Calculated properties

[r2SCAN ΔSCF on r2SCAN+rVV10 geometries] clean Rh(111), surface Rh atom (bonded to 9 Rh, and to S of the adsorbate; 0.1 Å above the adsorbate-free surface's top heavy atom) beside intact adsorbed thiophene, surface coverage 1.01 nm⁻² (remark: its lab check passed, but had no case like this; at best metastable, as a reacted form is lower): Rh 3d5/2 binding energy (referenced to the Fermi level, calibrated to one measured line) = 307.13 eV, Rh 3d5/2 relative binding energy (substrate line set to zero) = -0.09 eV, initial-state term of ΔEB(Rh 3d5/2) relative to the substrate line = -0.34 eV, Rh 3d5/2 XPS shift due to final-state effects, measured from the substrate's own peak = 0.25 eV